DFT results

| Compound | Symmetry | System | Theory | Remark | Result |
|---|---|---|---|---|---|
| MnRhZn6 | Fm-3m | - | PBEsol+DMFT | - | largest paramagnetic-state d-shell local moment at long times 2.537 Bohr magnetons; maximum equal-time d-shell moment 2.867 Bohr magnetons |
| Fe2O5Sr3 | Cmmm | - | PBEsol+DMFT | - | largest paramagnetic-state d-shell local moment at long times 3.803 Bohr magnetons; maximum equal-time d-shell moment 3.848 Bohr magnetons |
| C4Ti2VW | R-3m | - | PBEsol+DMFT | - | largest paramagnetic-state d-shell local moment at long times 0.118 Bohr magnetons; maximum equal-time d-shell moment 1.729 Bohr magnetons; quasiparticle mass enhancement 1/Z 1.098 |
| TiWAl10 | P312 | +1% biaxial strain in the (0001) plane | PBEsol+DMFT | - | largest paramagnetic-state d-shell local moment at long times 0.403 Bohr magnetons; maximum equal-time d-shell moment 1.697 Bohr magnetons; quasiparticle mass enhancement 1/Z 1.167 |
| PTi2 | Pnma | - | PBEsol+DMFT | - | largest paramagnetic-state d-shell local moment at long times 0.210 Bohr magnetons; maximum equal-time d-shell moment 1.647 Bohr magnetons; quasiparticle mass enhancement 1/Z 1.203 |
| As3IrLa2Rh4 | P-4m2 | - | PBEsol+DMFT | - | largest paramagnetic-state d-shell local moment at long times 0.160 Bohr magnetons; maximum equal-time d-shell moment 1.231 Bohr magnetons; quasiparticle mass enhancement 1/Z 1.110 |
| SrNiMnGe2 | I-4m2 | - | PBEsol+DMFT | - | largest paramagnetic-state d-shell local moment at long times 2.448 Bohr magnetons; maximum equal-time d-shell moment 2.935 Bohr magnetons |
| MnPt2Sc | P4/mmm | - | PBEsol+DMFT | - | largest paramagnetic-state d-shell local moment at long times 3.654 Bohr magnetons; maximum equal-time d-shell moment 3.784 Bohr magnetons |
| CaMn2O5 | Pmmn | +3% uniaxial strain along [001], other dimensions held | PBEsol+DMFT | - | largest paramagnetic-state d-shell local moment at long times 2.892 Bohr magnetons; maximum equal-time d-shell moment 3.103 Bohr magnetons |
| NiAg2Al3 | P3m1 | on the lattice of NiAg2In3 | PBEsol+DMFT | - | largest paramagnetic-state d-shell local moment at long times 0.087 Bohr magnetons; maximum equal-time d-shell moment 0.956 Bohr magnetons; quasiparticle mass enhancement 1/Z 1.169 |
| Cl6CrInSn | P3 | - | PBEsol+DMFT | - | largest paramagnetic-state d-shell local moment at long times 3.035 Bohr magnetons; maximum equal-time d-shell moment 3.194 Bohr magnetons |
| CaCoGa4Ni2 | R-3m | - | PBEsol+DMFT | - | largest paramagnetic-state d-shell local moment at long times 0.273 Bohr magnetons; maximum equal-time d-shell moment 1.387 Bohr magnetons; quasiparticle mass enhancement 1/Z 1.284 |
| AuPRu | F-43m | - | PBEsol+DMFT | - | largest paramagnetic-state d-shell local moment at long times 0.105 Bohr magnetons; maximum equal-time d-shell moment 1.490 Bohr magnetons; quasiparticle mass enhancement 1/Z 1.125 |
| MoOs3 | Pmmn | -0.75% biaxial strain in the (100) plane | PBEsol+DMFT | - | largest paramagnetic-state d-shell local moment at long times 0.050 Bohr magnetons; maximum equal-time d-shell moment 1.740 Bohr magnetons; quasiparticle mass enhancement 1/Z 1.018 |
| SiV | P2_13 | - | PBEsol+DMFT | - | largest paramagnetic-state d-shell local moment at long times 0.145 Bohr magnetons; maximum equal-time d-shell moment 1.869 Bohr magnetons; quasiparticle mass enhancement 1/Z 1.245 |
| MoPt3 | I4/mmm | - | PBEsol+DMFT | - | largest paramagnetic-state d-shell local moment at long times 0.265 Bohr magnetons; maximum equal-time d-shell moment 1.830 Bohr magnetons; quasiparticle mass enhancement 1/Z 1.151 |
| cubic perovskite F3NiTl | - | - | PBEsol+DMFT | not the ground state | largest paramagnetic-state d-shell local moment at long times 1.934 Bohr magnetons; maximum equal-time d-shell moment 1.951 Bohr magnetons |
| LaP2Ti | R-3m | - | PBEsol+DMFT | - | largest paramagnetic-state d-shell local moment at long times 0.179 Bohr magnetons; maximum equal-time d-shell moment 1.553 Bohr magnetons; quasiparticle mass enhancement 1/Z 1.156 |
| MnOs4V5 | P4/mmm | - | PBEsol+DMFT | - | largest paramagnetic-state d-shell local moment at long times 0.294 Bohr magnetons; maximum equal-time d-shell moment 1.901 Bohr magnetons; quasiparticle mass enhancement 1/Z 1.254 |
| Co3Ir3W2 | P-6m2 | +1.5% biaxial strain in the (11-20) plane | PBEsol+DMFT | - | largest paramagnetic-state d-shell local moment at long times 0.353 Bohr magnetons; maximum equal-time d-shell moment 1.507 Bohr magnetons; quasiparticle mass enhancement 1/Z 1.482 |
| Mg4RhPdGe2 | P-6m2 | - | PBEsol+DMFT | - | largest paramagnetic-state d-shell local moment at long times 0.024 Bohr magnetons; maximum equal-time d-shell moment 1.055 Bohr magnetons; quasiparticle mass enhancement 1/Z 1.019 |
| Fe2MnSi3 | Cmmm | - | PBEsol+DMFT | - | largest paramagnetic-state d-shell local moment at long times 1.488 Bohr magnetons; maximum equal-time d-shell moment 2.301 Bohr magnetons |
| CoNiP4W2 | P-3m1 | - | PBEsol+DMFT | - | largest paramagnetic-state d-shell local moment at long times 0.090 Bohr magnetons; maximum equal-time d-shell moment 1.308 Bohr magnetons; quasiparticle mass enhancement 1/Z 1.119 |
| Cl2CrF | Immm | +2% biaxial strain in the (001) plane | PBEsol+DMFT | - | largest paramagnetic-state d-shell local moment at long times 3.017 Bohr magnetons; maximum equal-time d-shell moment 3.150 Bohr magnetons |
| CuFeIr6 | P4/mmm | -2.4% uniaxial strain along [110] | PBEsol+DMFT | - | largest paramagnetic-state d-shell local moment at long times 1.089 Bohr magnetons; maximum equal-time d-shell moment 2.111 Bohr magnetons; quasiparticle mass enhancement 1/Z 1.275 |
| Fe4NiPd3 | I4/mmm | -0.8% biaxial strain in the (001) plane | PBEsol+DMFT | - | largest paramagnetic-state d-shell local moment at long times 2.561 Bohr magnetons; maximum equal-time d-shell moment 2.776 Bohr magnetons |
| Mn3Sn | P63/mmc | at 2 GPa | PBEsol+DMFT | - | largest paramagnetic-state d-shell local moment at long times 1.965 Bohr magnetons; maximum equal-time d-shell moment 2.654 Bohr magnetons |
| VAg2 | Cmcm | - | PBEsol+DMFT | - | largest paramagnetic-state d-shell local moment at long times 2.884 Bohr magnetons; maximum equal-time d-shell moment 3.204 Bohr magnetons |
| BaFeP2Pt | F222 | -1.5% uniaxial strain along [110] | PBEsol+DMFT | - | largest paramagnetic-state d-shell local moment at long times 0.854 Bohr magnetons; maximum equal-time d-shell moment 1.901 Bohr magnetons; quasiparticle mass enhancement 1/Z 1.756 |
| Cr3N6NbTi2 | P3m1 | - | PBEsol+DMFT | - | largest paramagnetic-state d-shell local moment at long times 2.376 Bohr magnetons; maximum equal-time d-shell moment 2.742 Bohr magnetons |
| Al3Cu7Ru2 | I-4m2 | +2% biaxial strain in the (001) plane | PBEsol+DMFT | - | largest paramagnetic-state d-shell local moment at long times 0.288 Bohr magnetons; maximum equal-time d-shell moment 1.462 Bohr magnetons; quasiparticle mass enhancement 1/Z 1.199 |
| CrN5Ti4 | R-3m | on the lattice of Hf4CrN5 | PBEsol+DMFT | - | largest paramagnetic-state d-shell local moment at long times 2.845 Bohr magnetons; maximum equal-time d-shell moment 3.074 Bohr magnetons |